Q: What does r²SCAN+rVV10 give for a van der Waals bilayer of MoSSe in AbA BcB registry with the Se sides of its two Se-Mo-S layers facing each other (compressive normal stress of 2 GPa across the layers, letters run bottom to top, capital letters denote anions) (remark: not checked against measurements)?
A: The interlayer gap Δz between the interfacial atomic planes is 3.086 angstrom, the change in electrostatic potential from the bottom vacuum to the top vacuum is -58.0 mV, the interlayer shear mode frequency in the rigid-layer approximation is 23.2 cm⁻¹, the rigid-layer LBM frequency is 41.9 cm⁻¹, the valence band splitting at the K point (top two bands) is 69 meV and the average electrostatic potential at the top-layer atoms relative to the bottom-layer atoms is -54.5 mV.

Task: estimate the LDA result for a bilayer of GaSe-type Ga2SSe (S-Ga-Ga-Se from the bottom) on GaSe in AbbA BccB stacking (stacking sequence read from the bottom up, capital letters denote anions, lattice-matched by strain) (remark: not checked against measurements).
Answer: interlayer gap Δz between the interfacial atomic planes 3.030 angstrom, change in electrostatic potential from the bottom vacuum to the top vacuum 173.0 mV, interlayer shear mode frequency in the rigid-layer approximation 15.4 cm⁻¹ and rigid-layer LBM frequency 25.9 cm⁻¹